Calculated properties

[optB88-vdW] Ge3N4 in I-43d: E_f = -0.12 eV per atom; vs experimental value: Ge3N4 (phase not stated): formation enthalpy -65.3 kJ/mol (298 K)
[PET-OMAD-S (machine-learned potential)] Pd4GeSi in C2/m (remark: doubtful): E_f = -0.59 eV per atom